Computed values

| formula | case | theory | pore expansion (mean in-plane displacement of the nearest atoms away from the guest) [Å] | maximal single-atom displacement in the host sheet [Å] | energy cost of deforming the sheet [eV] | net magnetic moment [μ_B] |
|---|---|---|---|---|---|---|
| one CH₄ molecule on freestanding O-doped porous monolayer h-BN (one N and the three adjacent atoms removed, O substituting for the 6 rim atoms) | TS geometry for crossing the membrane | r²SCAN+rVV10 | 0.08 | 0.73 | 0.64 | 0.00 |